Calculated properties

Task: estimate the HSE06 result for Sc2MgSi2 (scandium magnesium silicide) [P4/mbm] (on the lattice of Sc2AlSi2).
Answer: computed band gap 0.00 eV

Q: What does rVV10 give for NiAs-type TiSe (-1% biaxial strain in the (11-20) plane)?
A: The density of states within about 0.2 eV of the Fermi level is 0.709 states/eV per atom, the mean Fermi velocity is 2.217 10⁵ m/s, the energy relative to the unstrained cell is 2.138 meV/atom and the mean in-plane stress, positive in tension is -1.907 GPa.

Task: estimate the r²SCAN result for InAl4P4As [R3m] (+2% uniaxial strain along [1-100]).
Answer: energy relative to the unstrained cell 3.309 meV/atom and uniaxial stress, positive in tension 2.425 GPa

Task: estimate the HSE06 result for Au3SnBiSb (gold tin bismuth antimonide) [Cmcm].
Answer: density of states within about 0.4 eV of the Fermi level 0.388 states/eV per atom and highest zone-centre vibration of the computed cell 143.4 cm⁻¹

Task: estimate the optB88-vdW result for CaCo2SiP [I4mm].
Answer: volume 14.6 Å³ per atom

Q: What does r²SCAN give for Rh2PdAl [I4/mmm] (on the lattice of Rh2PdSn)?
A: The mean distance to the nearest neighbour is 2.749 Å and the mean distance from the Al site to its 12 nearest neighbours is 2.800 Å.

Q: What does GGA-PBEsol give for Y2NS [P63/mmc]?
A: The elastic constant C33 is 252.4 GPa, the elastic constant C44 is 98.49 GPa, the Poisson's ratio (Hill average) is 0.226, the longitudinal speed of sound in a polycrystal is 6.751 km/s, the transverse speed of sound in a polycrystal is 4.017 km/s and the elastic Debye temperature is 511.7 K.

Task: estimate the HSE06 result for Mo2BGe [P6_3/mmc].
Answer: computed band gap 0.00 eV

Q: What does PBEsol+SOC give for CuNi3In4 intermetallic [Im-3m]?
A: The density of states within about 0.2 eV of the Fermi level is 0.368 states/eV per atom.

Q: What does MACE-MPA-0 (machine-learned potential) give for Na2CdSnO4 [I-4]?
A: The lowest optical phonon at the zone centre (negative if imaginary) is 113.3 cm⁻¹.

Q: What does HSE06 give for V2ZnN (vanadium zinc nitride) [P6_3/mmc]?
A: The computed band gap is 0.00 eV.

Task: estimate the r²SCAN result for Al3P2Sb [P3m1] (-2.4% uniaxial strain along [11-20], other dimensions held).
Answer: mean distance to the nearest neighbour 2.400 Å, shortest distance from Sb to its first shell of neighbours 2.549 Å and longest distance from Sb to its first shell of neighbours 2.641 Å